Calculated properties

compound & space group & system & theory & remark & electron affinity [eV] \\
\hline
InGa3P3As & R3m & (11-20) surface, 9.9 Å film & MS0 & - & 4.1 \\
KPbF2Br & Cmcm & (100) surface, 8.9 Å film & hybrid DFT (HSE06) & - & 1.9 \\
orthorhombic Sn2BaTe3(110) surface & Pmc21 & 8.2 Å thick film & DFT (r2SCAN) & - & 3.2 \\
Zn3Sr2O5 & - & (010) film, with a thickness of about 8 Å, orientation given in the ordered crystal's own axes & hybrid DFT (HSE06) & - & 2.3 \\
tetragonal Hg4MgSTe4(100) surface & I-4m2 & 6.8 Å thick film & N12-SX & - & 3.9 \\
RbVO3 & Pbcm & (010) surface, 22.6 Å film & BLYP & - & 3.0 \\
orthorhombic GaInBSb3(100) surface & Imm2 & 4.1 Å thick film & sX-LDA & doubtful: this k-mesh is coarse for a metal & 4.2 \\
BaAg2SiSe2Te2 & Fmm2 & (110) surface, 14.5 Å film & rMS-RPBEl & - & 3.5 \\